Q: What does RPBE give for WTiS2Te2 in P-6m2?
A: The density of states within about 0.4 eV of the Fermi energy is 0.523 states/eV per atom and the maximum local spin moment is 0.022 Bohr magnetons.

Q: What does r²SCAN give for monoclinic niobium ditelluride in C2/m, monoclinic?
A: The density of states within about 0.4 eV of the Fermi energy is 0.360 states/eV per atom.

Q: What does DFT-LDA give for neutral molybdenum on the hafnium site (Mo_Hf) in rhombohedral HfZrWMo3 in R3m, rhombohedral (24 atoms/cell)?
A: The density of states within about 0.4 eV of the Fermi energy is 0.641 states/eV per atom.

Task: estimate the TPSS result for CaHgGeSb2 in P-6m2.
Answer: density of states within about 0.4 eV of the Fermi energy 0.517 states/eV per atom

Task: estimate the DFT-LDA result for a sulfur-on-chlorine substitution (S_Cl) in hexagonal zirconium trichloride in P6_3/mcm, hexagonal (substitution level 1/18) (remark: doubtful).
Answer: density of states within about 0.4 eV of the Fermi energy 0.229 states/eV per atom

Task: estimate the DFT-LDA result for C substituting for B in Co2B in I4/mcm (1 in 8).
Answer: density of states within about 0.4 eV of the Fermi energy 1.124 states/eV per atom, spin polarization ratio near the Fermi energy -45.59 %, total spin moment per cell 13.98 Bohr magnetons and maximum local spin moment 0.930 Bohr magnetons

Q: What does DFT-LDA give for TaTi3Si4 in Pmmm?
A: The density of states within about 0.4 eV of the Fermi energy is 0.618 states/eV per atom.

Q: What does GGA-PBE give for cubic CoCu3 in Pm-3m, cubic (remark: doubtful)?
A: The density of states within about 0.4 eV of the Fermi energy is 1.051 states/eV per atom and the spin polarization ratio near the Fermi energy is -71.14 %.

Task: estimate the GGA-PBE result for a lithium-on-silicon substitution (Li_Si) (next to 1 C) in cubic Si7C in P-43m, cubic (substitution level 1/28).
Answer: density of states within about 0.4 eV of the Fermi energy 0.188 states/eV per atom

Q: What does GGA-PBE give for rhombohedral Mo2AlN3 in R32, rhombohedral?
A: The density of states within about 0.4 eV of the Fermi energy is 0.228 states/eV per atom.

Task: estimate the GFN1-xTB (tight binding) result for a neutral silicon vacancy (V_Si) (next to 1 C) in monoclinic Ge3Si2C in Cm, monoclinic (36 atoms/cell).
Answer: density of states within about 0.4 eV of the Fermi energy 0.216 states/eV per atom

Task: estimate the GGA-PBE result for a gallium-on-silicon substitution (Ga_Si) (next to 3 Ge, 3 Mo, 2 Si and 2 W) in tetragonal WMo3Ge4Si4 in P4mm, tetragonal (substitution level 1/8).
Answer: density of states within about 0.4 eV of the Fermi energy 0.231 states/eV per atom

Q: What does DFT-LDA give for Ti6CN5 in Cmmm?
A: The density of states within about 0.4 eV of the Fermi energy is 0.378 states/eV per atom.

Task: estimate the GGA-PBEsol result for monoclinic TaWSSe3 in Pm, monoclinic.
Answer: density of states within about 0.4 eV of the Fermi energy 0.353 states/eV per atom

Task: estimate the GGA-PBEsol result for an isolated sheet of Nb2S2TeSe (remark: doubtful).
Answer: density of states within about 0.4 eV of the Fermi energy 0.698 states/eV per atom

Q: What does r²SCAN give for an aluminum-on-germanium substitution (Al_Ge) (next to 1 Ge and 3 Si) in trigonal ordered Sn0.125Ge0.25Si0.625 in P3m1, trigonal (substitution level 1/8)?
A: The density of states within about 0.4 eV of the Fermi energy is 0.082 states/eV per atom.

Task: estimate the GGA-PBEsol result for a silver-on-ruthenium substitution (Ag_Ru) (site 2 of 3) in hexagonal Ru5Ir in P-6m2, hexagonal (2.22% Ag doping).
Answer: density of states within about 0.4 eV of the Fermi energy 0.811 states/eV per atom

Task: estimate the PBEsol+D3(BJ) result for a lead-on-tin substitution (Pb_Sn) in hexagonal Cu3Sn in P6_3/mmc, hexagonal (25% Pb doping).
Answer: density of states within about 0.4 eV of the Fermi energy 0.289 states/eV per atom

Task: estimate the r²SCAN result for a neutral nitrogen interstitial (N_i) in trigonal molybdenum mononitride in P3m1, trigonal (36 atoms/cell).
Answer: density of states within about 0.4 eV of the Fermi energy 0.488 states/eV per atom

Task: estimate the GGA-PBE result for Al substituting for Si in CdSiH6 in R-3 (1 in 4) (remark: doubtful).
Answer: density of states within about 0.4 eV of the Fermi energy 0.114 states/eV per atom

Q: What does DFT-LDA give for body-centered cubic tantalum?
A: The density of states within about 0.4 eV of the Fermi energy is 1.250 states/eV per atom.

Task: estimate the GGA-PBEsol result for a zirconium-on-titanium substitution (Zr_Ti) in orthorhombic TiCo2NiSi5 in Imm2, orthorhombic (substitution level 1/4).
Answer: density of states within about 0.4 eV of the Fermi energy 0.390 states/eV per atom

Task: estimate the revPBE result for La2ZnHg in Fm-3m.
Answer: density of states within about 0.4 eV of the Fermi energy 1.037 states/eV per atom

Q: What does AM05 give for a neutral niobium vacancy (V_Nb) in orthorhombic TiNb2MoSi8 in C222, orthorhombic (24 atoms/cell)?
A: The density of states within about 0.4 eV of the Fermi energy is 0.350 states/eV per atom.